c-indium(III) oxide, Ag substituting for In, charge -1, spin 1/2, on the In site with 6 O at a mean 2.19 Å, about C2 symmetry, nucleus: In with 6 O at 2.13 to 2.25 Å, 3.43 Å from the atom with the most spin, mean of 2 alike by HSE06 (remark: the isotropic part lacks core polarization) -> smallest-magnitude principal value of the ¹¹⁵In hyperfine tensor -19.6 MHz, indium-115 hyperfine tensor eigenvalue with the second-largest absolute value -20.3 MHz, largest-magnitude principal component of the indium-115 hyperfine interaction -20.6 MHz
zinc-blende InP [F-43m], O on P's site next to interstitial H, charge +1, spin 1/2, about C3v symmetry, nucleus: In with 4 P at 2.55 to 2.56 Å, 6.19 Å from the atom with the most spin, mean of 3 alike by HSE06 (remark: this charge is never the stable one; the isotropic part lacks core polarization) -> smallest-magnitude principal value of the ¹¹⁵In hyperfine tensor 85.7 MHz, indium-115 hyperfine tensor eigenvalue with the second-largest absolute value 87.4 MHz, largest-magnitude principal component of the indium-115 hyperfine interaction 106 MHz
wurtzite gallium nitride, defect pair of In substituting for Ga and Cd substituting for Ga, charge +1, spin 1, about C1 symmetry, nucleus: In with 4 N at 2.10 to 2.12 Å, part of the defect, 5.15 Å from the atom with the most spin by HSE06 (remark: the isotropic part lacks core polarization) -> smallest-magnitude principal value of the ¹¹⁵In hyperfine tensor -76.0 MHz, indium-115 hyperfine tensor eigenvalue with the second-largest absolute value -82.9 MHz, largest-magnitude principal component of the indium-115 hyperfine interaction -83.8 MHz